* Ti7Te (Fm-3m): DFT-PBEsol bulk modulus B0 121 GPa
* orthorhombic Sc₄AsTe₃ (Cmmm): DFT-r2SCAN bulk modulus B0 71 GPa
* BiICl2 (C2/m): r2SCAN+rVV10 bulk modulus B0 13 GPa
* triclinic Zn₈P₈TeSe₈S₁₅ (P1): r2SCAN+D4 bulk modulus B0 31 GPa
* tetragonal ordered Hf₀.₅Zr₀.₅O₂ (P4̄m2): DFT-r2SCAN bulk modulus B0 195 GPa
* kappa-phase Hf₉Mo₄Ge: DFT-r2SCAN bulk modulus B0 144 GPa
* Sc2AlSi (Amm2): DFT-r2SCAN bulk modulus B0 89 GPa
* rhombohedral Nd(HCO₂)₃ (R3m): r2SCAN+rVV10 bulk modulus B0 88 GPa